{"formula": "β-lithium orthophosphate", "sg": "Pmn21", "xc": "r2SCAN", "electronic dielectric permittivity ε_el (r2SCAN meta-GGA)": 2.44}
{"formula": "Pd4Cu3Al2", "sg": "I4/mmm", "case": "(107) surface", "xc": "PBEsol", "vacuum work function [eV]": 4.85}
{"formula": "Ag7Cd", "sg": "Fm-3m", "xc": "r2SCAN", "modulus of elasticity in shear [GPa]": 16, "Young's modulus [GPa]": 46}
{"formula": "Cu2ZnSiSe4", "sg": "I-42m", "xc": "r2SCAN", "bulk modulus [GPa]": 72}